DFT results

crystal & symmetry & case & functional & remark & result \\
\hline
FrCuO & Cmcm & - & r²SCAN+rVV10 shifted to the HSE06 gap & - & direct absorption onset at α = 10 μm⁻¹ 3.53 eV; absorption coefficient at 589 nm from direct transitions 3.8 per μm; ideal solar conversion efficiency of a 0.5 micron thick PV cell without phonon-assisted absorption 23.3 % \\
tetragonal SnCd₂SiAs₄ & I-4, tetragonal & missing Si atom & HSE06 & further charges may be stable & (0/2+) level relative to the valence band maximum 0.12 eV; (0/2+) level's depth below the conduction band minimum 0.79 eV \\
tetragonal In₂Ir₂CoFeHf₂ & P-4m2, tetragonal & - & r2SCAN & - & saturation magnetization 0.071 T; spin polarization P at the Fermi energy -8 % \\
tetragonal PtTa₂Ti & P4₂/mmc, tetragonal & - & r2SCAN & - & electric field gradient V_zz at Pt 5.09 ×10²¹ V/m²; η_Q(Pt) 0.45 \\